Compound; Space group; Theory; Formation energy per atom [eV atom⁻¹]
TiW2C2; Immm; r2SCAN; -0.4
Pd₂Tl₃ intermetallic; P-3m1; PET-OMat-S (machine-learned potential); -0.1
ScMgPd₆ intermetallic; P4/mmm; SOGGA; -0.6
Ag1 Ba1 La1 S2 Se1; Cmcm; PBEsol; -1.7